Computed values

Task: estimate the one-shot HSE06 on r2SCAN+rVV10 orbitals and geometries result for a free-standing ZrO$_2$ slab (parent phase: polar orthorhombic Pca21, orientation: (100), cation layers: 2) (polar axis c, with 2 H2O taken up on each face per 26 Å² cell) (remark: not checked against measurements).
Answer: ΔE vs. bulk m-phase (P21/c) and free H$_2$O at 0 K 59.7 meV per cation and relative energy of the parent bulk polymorph, referenced to bulk monoclinic P21/c 62.4 meV per cation

Q: What does PBEsol on r2SCAN+rVV10 geometries give for a free-standing (112) film of 8 cation layers cut from tetragonal (P42/nmc) Hf0.5Zr0.5O2 (indexed on a 3.6 × 3.6 × 5.2 Å cell, Hf and Zr in alternate planes, with 1 H2O taken up on each face per 37 Å² cell) (remark: not checked against measurements; it may have no barrier to the lower form; only metastable)?
A: The ΔE vs. bulk m-phase (P21/c) and free H$_2$O at 0 K is 283.5 meV per cation.

Task: estimate the one-shot HSE06 on r2SCAN+rVV10 orbitals and geometries result for a slab model of the monoclinic HfO$_2$ (111) surface (P21/c, free-standing, 3 cation layers) (with 4 H2O taken up on each face per 49 Å² cell) (remark: not checked against measurements).
Answer: ΔE vs. bulk m-phase (P21/c) and free H$_2$O at 0 K -35.6 meV per cation